First-principles data

- TlMoBr5 (space group P-1): r2SCAN+U+rVV10 formation energy -0.73 eV/atom
- triclinic C<sub>2</sub>O<sub>3</sub>F<sub>6</sub> (space group No. 2): r2SCAN + SOC valence spin splitting 0.00 meV, valence spin splitting coefficient α 0.00 eV Å, conduction spin splitting 0.00 meV, conduction spin splitting coefficient α 0.00 eV Å
- monoclinic Ba<sub>4</sub>B<sub>8</sub>TeO<sub>19</sub> (space group No. 9): r²SCAN field gradient Vzz (Te) 9.38 ×10²¹ V/m², field gradient's asymmetry (Te) 0.38
- orthorhombic rubidium oxide Rb<sub>2</sub>O<sub>2</sub> (space group No. 71): r²SCAN electron density of states mass 1.1 m_e, effective density of conduction states at 300 K 3e+19 per cm³, distance to the next conduction band 1.44 eV, hole mass 3.0 m_e, hole density of states mass 2.9 m_e, effective density of valence states at 300 K 1.2e+20 per cm³